Simulation summary

We ran r²SCAN on a neutral oxygen vacancy (site 6 of 6) in CdO6Zn5 in #8 (simulation box of 24 atoms) and found that its average outward breathing displacement of the defect's nearest neighbours is -0.113 Å and its maximum atomic displacement in the host lattice is 0.239 Å.
When a neutral calcium vacancy in Ca3N8Nb3Ta in #166 (simulation box of 30 atoms) is calculated with r²SCAN, the average outward breathing displacement of the defect's nearest neighbours is 0.077 Å and the maximum atomic displacement in the host lattice is 0.258 Å.
When a neutral Ag-on-Cu antisite (site 2 of 2) in AgCu2I4 in I-4 (35-atom cell) is calculated with r²SCAN, the average outward breathing displacement of the defect's nearest neighbours is 0.213 Å and the maximum atomic displacement in the host lattice is 0.216 Å.
We ran r²SCAN on a neutral palladium vacancy (site 5 of 5) in La3Pd12Ti in #123 (simulation box of 32 atoms) and found that its average outward breathing displacement of the defect's nearest neighbours is -0.072 Å and its maximum atomic displacement in the host lattice is 0.251 Å.
When a neutral Ge-on-Si antisite in Ba2CuGeSi2 in Fmmm (24-atom cell) is calculated with r²SCAN, the average outward breathing displacement of the defect's nearest neighbours is 0.054 Å and the maximum atomic displacement in the host lattice is 0.077 Å.
We ran r²SCAN on a neutral scandium vacancy (site 3 of 3) in In2N6Sc3Y in #5 (simulation box of 36 atoms) and found that its average outward breathing displacement of the defect's nearest neighbours is 0.168 Å and its maximum atomic displacement in the host lattice is 0.197 Å.
When a neutral molybdenum vacancy in C2MoSi in #115 (simulation box of 32 atoms) is calculated with r²SCAN, the average outward breathing displacement of the defect's nearest neighbours is 0.155 Å and the maximum atomic displacement in the host lattice is 0.157 Å.
When a neutral thallium vacancy (site 1 of 2) in I4STl6 in #128 (simulation box of 44 atoms) is calculated with r²SCAN, the average outward breathing displacement of the defect's nearest neighbours is 0.003 Å and the maximum atomic displacement in the host lattice is 0.269 Å.